Formula; Symmetry; Functional; Remark; Result
AgCuTiTe3; C2/m; r2SCAN+SOC; The undoped crystal's own electrons and holes change the coefficient by 10 μV/K or more up to 10¹⁹ per cm³ at 300 K, up to 10²⁰ at 600 K and up to 10²⁰ at 900 K, and the second set's often at heavier doping and lower temperature too. Those values hang on the gap, and on giving electrons and holes the same relaxation time. r2SCAN usually makes a gap too narrow. HSE06 gives these bands a gap of 0.46 eV; "S (undoped, highest-σ direction, 300 K) 15 μV/K; S (undoped, highest-σ direction, 600 K) 1 μV/K; S (undoped, highest-σ direction, 900 K) 31 μV/K; zero-doping Seebeck coefficient at 300 K in the second most conductive principal direction 195 μV/K; zero-doping Seebeck coefficient at 600 K in the second most conductive principal direction 100 μV/K; zero-doping Seebeck coefficient at 900 K in the second most conductive principal direction 59 μV/K"
hexagonal Ir₃HfB₄; P6₃/m, #176; r2SCAN+SOC; The undoped crystal's own electrons and holes change the coefficient by 10 μV/K or more up to 10²¹ per cm³ at 300 K, up to 10²¹ at 600 K and up to 10²¹ at 900 K, and the second set's often at heavier doping and lower temperature too. Those values, of which some even have their sign reversed, hang on the overlap, and on giving electrons and holes the same relaxation time. r2SCAN can close a real gap. HSE06 gives these bands no gap; "σ/τ at zero doping and T = 300 K 160 ×10¹⁸ per Ω m s; σ/τ at zero doping and T = 600 K 150 ×10¹⁸ per Ω m s; σ/τ at zero doping and T = 900 K 140 ×10¹⁸ per Ω m s"